Simulation summary

With PET-OMat-S (machine-learned potential), we obtain for ordered Ta0.5Nb0.5N (P3m1, no. 156) a lowest optical phonon at the zone centre (negative if imaginary) of -46.21 cm⁻¹.